Crystal	Space group	System	Functional	Work function Φ [eV]
orthorhombic Fe3B (001)	Pnma	-	r2SCAN	4.42
CoRuGa	P63/mmc	(11-20) surface	r2SCAN	4.66
monoclinic CoMnSi2 (201)	P21	-	r2SCAN	4.42
hexagonal Pt2ScB (11-20)	P6222	-	r2SCAN	4.29
hexagonal GaZnDy (10-13)	P63/mmc	-	r2SCAN	3.53
monoclinic Pd7Mn3 (20-1)	C2/m	-	r2SCAN	4.58
La2NiGa	P21/m	(10-1) surface, no spin	r2SCAN+rVV10	2.37
L10 NiCo (201)	-	-	r2SCAN	4.65
orthorhombic SnTi4 (101)	Imma	-	r2SCAN	4.06
ZrMoN2	Pnma	(011) surface	r2SCAN	2.68
MgTaOs2	Fm-3m	(110) surface	r2SCAN	4.67
tetragonal Pd5NaSi2 (100)	I4/mmm	-	r2SCAN	4.24
trigonal GaFe4Mn (11-20)	P-3m1	-	r2SCAN	4.55
V4Mn3Os	Pmmm	(112) surface	r2SCAN	4.59
cubic Fe4ZrY (110)	F-43m	-	r2SCAN	3.69
Nb3N2	Immm	(001) surface	r2SCAN	3.44
TiMn2	P63/mmc	(10-10) surface	r2SCAN	4.07
trigonal ZnNi3Ti2 (10-10)	P-3m1	no spin	PBEsol	4.29
orthorhombic Al2Ba3Ge2 (001)	Immm	-	r2SCAN	1.67
TiTa2C2	C2/c	(131) surface	r2SCAN	3.94
tetragonal Pt2NiTa (213)	I4/mmm	no spin	r2SCAN	4.88
LuIrPtSi2	P4/nmm	(101) surface	r2SCAN	3.93
hexagonal Mn2Nb (11-20)	P63/mmc	-	r2SCAN	4.13
Mn8Ge	I4/mmm	(211) surface	r2SCAN	3.86